First-principles data

r2SCAN gives migration of the boron interstitial in niobium trialuminide (NbAl3) (space group I4/mmm) (at the highest-energy saddle point for 3D diffusion, B coordinated by 3 Al and 1 Nb) a minimum B-Al distance of 1.93 angstrom, a minimum B-Nb distance of 2.00 angstrom, a distance from B to the nearest ideal Al lattice site of 1.27 angstrom and a B hop length of 2.87 angstrom.